First-principles data

Crystal  Space group  System  Theory  Remark  Atomic p spin population ρp (PAW sphere) [electrons]
HfO₂  Pca2₁  yttrium–hydrogen complex (Y_Hf–Hᵢ), charge +1, spin 1/2, about C1 symmetry, nucleus: O with 3 Hf at 2.08 to 2.18 Å and 1 Y at 3.06 Å, 2.72 Å from the atom with the most spin  hybrid DFT (HSE06)  the electron may be partly the host's own  0.043
alpha-Al₂O₃  -  carbon–zinc complex (C_O–Zn_Al), charge -1, spin 1, about C1 symmetry, nucleus: O with 3 Al at 1.81 to 1.97 Å and 1 Zn at 2.16 Å, 2.64 Å from the atom with the most spin  hybrid DFT (HSE06)  -  0.059
monoclinic Ga₂O₃  -  lithium–silicon complex (Li_Ga–Si_Ga), charge +1, spin 1, on the Ga site with 4 O at a mean 1.84 Å and the Ga site with 4 O at a mean 1.84 Å, about C1 symmetry, nucleus: O with 3 Ga at 1.85 to 2.00 Å, 4.93 Å from the atom with the most spin  hybrid DFT (HSE06)  -  0.113
monoclinic ZrO₂  P2₁/c  zirconium-site osmium, charge +1, spin 3/2, about C1 symmetry, nucleus: O with 1 Os at 2.03 Å and 3 Zr at 2.19 to 2.35 Å, 2.03 Å from the atom with the most spin  hybrid DFT (HSE06)  -  0.056
BN  F4̄3m  boron on the nitrogen site, charge 0, spin 1, about Cs symmetry, nucleus: N with 4 B at 1.56 to 1.57 Å, 2.53 Å from the atom with the most spin, mean of 2 alike  hybrid DFT (HSE06)  the ground state is unsure  0.035
wurtzite AlN  P63mc  Ca on Al's site next to a vacancy of N, charge -1, spin 1/2, about C1 symmetry, nucleus: N with 4 Al at 1.91 to 1.92 Å and 1 Ca at 2.95 Å, 1.92 Å from the atom with the most spin  hybrid DFT (HSE06)  -  0.025
rutile GeO₂  P4₂/mnm  vacancy–vacancy complex (V_O–V_O), charge +1, spin 1/2, about C2h symmetry, nucleus: O with 3 Ge at 1.87 to 1.88 Å, 4.36 Å from the atom with the most spin, mean of 4 alike  hybrid DFT (HSE06)  -  0.003
HfZrO₄  Pc  aluminum–carbon complex (Al_Zr–C_O), polar orthorhombic phase, Hf and Zr in alternate (001) planes, charge 0, spin 1/2, on the O site with 1 Hf and 2 Zr at a mean 2.11 Å, about C1 symmetry, nucleus: O with 1 C at 1.48 Å, 1 Zr at 2.11 Å and 2 Hf at 2.21 to 2.84 Å, 1.48 Å from the atom with the most spin  hybrid DFT (HSE06)  -  0.037